Calculated properties

| Compound | Case | Method | Remark | Result |
|---|---|---|---|---|
| a-InGaZnO (In:Ga:Zn = 4:1:1) | In atom (bonded to 5 O at 2.08 to 2.27 Å), pristine, quenched model 2 | LAK on r2SCAN geometries | such values missed their lab check, which had only other elements; a learned potential made the glass | quadrupole coupling C_Q of ¹¹⁵In -92 MHz |
| amorphous phase of InGaZnO₄ (3 K/ps quench) | In atom (bonded to 6 O; to 5 O without the defect; 2.69 Å from the defect) at interstitial H (charge +1; as a hydroxyl; nearest metals Zn at 2.4 Å, In at 2.7 Å, Zn at 2.9 Å, Ga at 3.0 Å and Zn at 3.0 Å) | HSE06 on r2SCAN geometries | such values missed their lab check, which had only other elements; a learned potential made the glass; includes a lasting rearrangement of the glass | quadrupole coupling C_Q of ¹¹⁵In 208 MHz |
| a-InGaZnO (In:Ga:Zn = 2:1:1) | In atom (with a share of the trapped electrons; neighbours O at 2.09, 2.13, 2.18 and 2.41 Å; nearest metal In at 2.86 Å; 1.47 Å from the defect) at an O vacancy (charge 0; the missing O was bonded to 3 In and 1 Ga; nearest metals In at 1.5 Å, In at 1.9 Å, Ga at 2.4 Å, In at 2.8 Å and Zn at 3.2 Å) | HSE06 on r2SCAN geometries | such values missed their lab check, which had only other elements; a learned potential made the glass; includes a lasting rearrangement of the glass | quadrupole coupling C_Q of ¹¹⁵In 266 MHz; field-gradient asymmetry η 0.04 |
| a-InGaZnO (In:Ga:Zn = 3:1:1) | In atom (bonded to 5 O; 3.26 Å from the defect) at an O vacancy holding two H (charge 0; as two H on metals; the missing O was bonded to 3 In and 1 Ga; nearest metals Ga at 1.8 Å, In at 2.3 Å, In at 2.7 Å, In at 2.7 Å and In at 3.4 Å) | HSE06 on r2SCAN geometries | such values missed their lab check, which had only other elements; a learned potential made the glass | quadrupole coupling C_Q of ¹¹⁵In 161 MHz |
| amorphous In-Ga oxide (In:Ga = 3:1) | In atom (bonded to 5 O; to 6 O without the defect; 3.58 Å from the defect) at an O vacancy (charge +2; the missing O was bonded to 2 In and 1 Ga; nearest metals In at 2.4 Å, In at 2.5 Å, Ga at 3.0 Å, In at 3.2 Å and Ga at 3.4 Å) | LAK on r2SCAN geometries | such values missed their lab check, which had only other elements; a learned potential made the glass | quadrupole coupling C_Q of ¹¹⁵In 218 MHz |
| a-In-Zn-O (cation ratio In:Zn = 5:1) | In atom (bonded to 6 O at 2.07 to 2.34 Å), pristine, quenched model 2 | HSE06 on r2SCAN geometries | such values missed their lab check, which had only other elements; a learned potential made the glass | quadrupole coupling C_Q of ¹¹⁵In 255 MHz |
| amorphous In-Ga-Zn oxide (In:Ga:Zn = 5:1:3) | In atom (bonded to 5 O; 3.60 Å from the defect) at an O vacancy holding one H (charge -1; as H on metal; the missing O was bonded to 3 In and 1 Zn; nearest metals In at 1.7 Å, Zn at 2.1 Å, In at 2.5 Å, In at 2.6 Å and In at 3.4 Å) | LAK on r2SCAN geometries | such values missed their lab check, which had only other elements; a learned potential made the glass; it may ionize in a larger cell; metals trap two of the electrons, and in HSE06 such forms are almost never as stable as charge +1 | quadrupole coupling C_Q of ¹¹⁵In -172 MHz |
| a-InGaZnO (In:Ga:Zn = 3:1:2) | In atom (bonded to 4 O; to 5 O without the defect; 2.14 Å from the defect) at an O vacancy (charge 0; the missing O was bonded to 4 In; nearest metals In at 1.7 Å, In at 2.1 Å, In at 2.2 Å, In at 2.4 Å and Ga at 3.4 Å) | HSE06 on r2SCAN geometries | such values missed their lab check, which had only other elements; a learned potential made the glass; includes a lasting rearrangement of the glass | quadrupole coupling C_Q of ¹¹⁵In 200 MHz |
| amorphous In2O3 | In atom (bonded to 6 O; 3.80 Å from the defect) at interstitial H (charge +1; as a hydroxyl; nearest metals In at 2.6 Å, In at 2.8 Å, In at 2.9 Å, In at 3.2 Å and In at 3.3 Å) | r2SCAN | such values missed their lab check, which had only other elements; a learned potential made the glass | quadrupole coupling C_Q of ¹¹⁵In -137 MHz; field-gradient asymmetry η 0.89 |
| a-InGaZnO (In:Ga:Zn = 2:1:2) | In atom (bonded to 6 O at 2.07 to 2.56 Å), pristine, quenched model 1 | r2SCAN with semicore states | such values missed their lab check, which had only other elements; a learned potential made the glass | quadrupole coupling C_Q of ¹¹⁵In -250 MHz |
| a-In-Zn-O (cation ratio In:Zn = 1:1) | In atom (bonded to 5 O and 1 H; to 6 O without the defect; 2.20 Å from the defect) at an O vacancy holding one H (charge +1; as H on metal; the missing O was bonded to 2 In and 1 Zn; nearest metals In at 2.0 Å, Zn at 2.1 Å, In at 2.2 Å, In at 3.1 Å and Zn at 3.7 Å) | r2SCAN | such values missed their lab check, which had only other elements; a learned potential made the glass | quadrupole coupling C_Q of ¹¹⁵In 241 MHz; field-gradient asymmetry η 0.07 |
| a-In-Ga-O (cation ratio In:Ga = 1:1) | In atom (bonded to 5 O; to 6 O without the defect; 3.55 Å from the defect) at interstitial H (charge -1; as H on metal; nearest metals In at 1.8 Å, Ga at 2.7 Å, In at 2.8 Å, Ga at 2.9 Å and Ga at 3.1 Å) | LAK on r2SCAN geometries | such values missed their lab check, which had only other elements; a learned potential made the glass; usually not the lowest form at this charge | quadrupole coupling C_Q of ¹¹⁵In -318 MHz |
| amorphous In-Ga-Zn oxide (In:Ga:Zn = 10:1:1) | In atom (bonded to 5 O; 3.69 Å from the defect) at interstitial H (charge +1; as a hydroxyl; nearest metals In at 2.6 Å, In at 2.6 Å, In at 3.0 Å, In at 3.1 Å and In at 3.2 Å) | r2SCAN | such values missed their lab check, which had only other elements; a learned potential made the glass; includes a lasting rearrangement of the glass | quadrupole coupling C_Q of ¹¹⁵In 303 MHz; field-gradient asymmetry η 0.65 |
| amorphous In-Ga-Zn oxide (In:Ga:Zn = 4:2:3) | In atom (bonded to 4 O at 2.03 to 2.07 Å), defect-free, quenched sample 6 | r2SCAN | such values missed their lab check, which had only other elements; a learned potential made the glass | quadrupole coupling C_Q of ¹¹⁵In 51 MHz; field-gradient asymmetry η 0.34 |
| a-InGaZnO (In:Ga:Zn = 1:3:2) | In atom (with a share of the trapped electrons; neighbours O at 2.28, 2.31, 2.48 and 2.55 Å; nearest metal Zn at 3.18 Å; 3.47 Å from the defect) at interstitial H (charge -1; as a hydroxyl; nearest metals Zn at 2.2 Å, Ga at 2.5 Å, Ga at 2.7 Å, In at 2.8 Å and Ga at 3.0 Å) | HSE06 on r2SCAN geometries | such values missed their lab check, which had only other elements; a learned potential made the glass; it may ionize in a larger cell; metals trap two of the electrons, and in HSE06 such forms are almost never as stable as charge +1; includes a lasting rearrangement of the glass | quadrupole coupling C_Q of ¹¹⁵In -237 MHz; field-gradient asymmetry η 0.80 |